First-principles data

Crystal & System & Method & Remark & Core-level C 1s binding energy (from the vacuum level of the adsorbate-free surface, calibrated to one measured line) [eV] \\
\hline
hydroxyl-covered monoclinic HfO2(001) with a bridging OH density of 7.6 × 10¹⁴ cm⁻² & C atom (bonded to O and 2 C) of intact adsorbed hexafluoroacetylacetone (enol), adsorbate coverage of 0.95 per nm² & HSE06 ΔSCF on r2SCAN+rVV10 geometries & its lab check passed, but had no case like this; at best metastable, as a reacted form is lower & 291.98 \\